With PBEsol ΔSCF on r2SCAN+rVV10 geometries, we obtain for a surface O atom (bonded to H and Si, and to Hf of the adsorbate; 3.3 Å below the adsorbate-free surface's top heavy atom) beside intact adsorbed HfF4 on α-cristobalite SiO2(101) with 2.4 OSiMe3 and 2.4 OH per nm² (coverage 0.61 per nm²) (remark: its lab check passed, but had no case like this; one of several forms of this termination) a core-level O 1s binding energy (from the vacuum level of the adsorbate-free surface, calibrated to one measured line) of 538.94 eV and a core-level O 1s binding-energy shift (relative to the substrate's own line) of 1.72 eV.